DFT results

Task: estimate the r²SCAN result for the point defect V_P[0] (next to 2 Sc and 4 Y) in Y4ScP5 (I4/m) (30-atom cell).
Answer: density of states within about 0.4 eV of the Fermi level 0.215 states/eV per atom

Task: estimate the OFR2 result for TiRuRhIn (F-43m).
Answer: density of states within about 0.4 eV of the Fermi level 0.262 states/eV per atom

Q: What does PBEsol give for the point defect P_B (10-fold site) in Mn5B3 (Fmmm) (1 in 12)?
A: The density of states within about 0.4 eV of the Fermi level is 0.865 states/eV per atom, the spin polarisation near the Fermi level is 24.54 %, the net spin moment of the cell is 26.07 μB and the largest spin moment on one atom is 1.373 μB.

Task: estimate the PBEsol result for the point defect Ir_Rh in SrRhZnIn (R3m) (1 in 8).
Answer: density of states within about 0.4 eV of the Fermi level 0.554 states/eV per atom

Q: What does optB86b-vdW give for the point defect Ti_Sn in L12 Ni3Sn (12.5% Ti)?
A: The density of states within about 0.4 eV of the Fermi level is 0.795 states/eV per atom.

Q: What does mBEEF give for V6IrAl (Pm-3)?
A: The density of states within about 0.4 eV of the Fermi level is 0.873 states/eV per atom.

Q: What does r2SCAN+D3(BJ)+SOC give for the point defect V_Ag[0] in AgAl7 (P4/mmm) (32-atom cell) (remark: doubtful)?
A: The density of states within about 0.4 eV of the Fermi level is 0.348 states/eV per atom.

Q: What does rev-vdW-DF2 give for the point defect I_Te (site 3 of 4) in NbMo2Se2Te4 (P3m1) (1 in 16) (remark: doubtful: the cells may differ in a second way, such as a distortion that only some of them made, so their differences needn't come from the stated change)?
A: The density of states within about 0.4 eV of the Fermi level is 0.426 states/eV per atom.

Task: estimate the r²SCAN result for the point defect Sn_i[0] in Sn2Ge5C (Pm) (32-atom cell).
Answer: density of states within about 0.4 eV of the Fermi level 0.195 states/eV per atom

Q: What does LDA give for Rh substituting for Co (next to 4 Co and 8 Fe) in Fe4Co3Pd (I4/mmm) (1 in 12)?
A: The density of states within about 0.4 eV of the Fermi level is 1.044 states/eV per atom, the spin polarisation near the Fermi level is -50.08 %, the net spin moment of the cell is 63.33 μB and the largest spin moment on one atom is 2.702 μB.

Q: What does r2SCAN+SOC give for Hg substituting for Ga in Sc3NiGa2Al3 (P31m) (1 in 6)?
A: The density of states within about 0.4 eV of the Fermi level is 0.316 states/eV per atom.

Task: estimate the optB88-vdW result for PtPd4Cu3 (Pmma).
Answer: density of states within about 0.4 eV of the Fermi level 0.903 states/eV per atom

Q: What does LDA give for the point defect S_N (next to 3 V and 3 Zr) in Zr2Ti2VN5 (R3m) (1 in 20)?
A: The density of states within about 0.4 eV of the Fermi level is 0.426 states/eV per atom.

Q: What does r²SCAN give for the point defect Fe_Pt in PtAu2 (I4/mmm) (1 in 9) (remark: doubtful)?
A: The density of states within about 0.4 eV of the Fermi level is 0.457 states/eV per atom and the net spin moment of the cell is 3.799 μB.

Q: What does HSE06 give for the point defect Mg_Co[0] in MgCoNi2C (P4/mmm) (30-atom cell)?
A: The density of states within about 0.4 eV of the Fermi level is 0.293 states/eV per atom.

Task: estimate the PBEsol result for a neutral Al-on-Nb antisite (14-fold site) in Nb3Ru4Al (P4/mmm) (32-atom cell).
Answer: density of states within about 0.4 eV of the Fermi level 0.733 states/eV per atom